First-principles data

r2SCAN+rVV10 gives an isolated slab with 6 metal-atom layers built from bulk P21/c ZrO2 in the (001) orientation ((2×1) slab cell, clean, 2 Al-for-Zr substitution and 1 V_O per 54 Å² surface unit cell, dopants in the surface cation plane) (remark: this method missed its lab check; the doped film is only metastable with the dopants in the middle) a segregation energy from the film's middle (negative if favorable) of -0.936 eV per Al.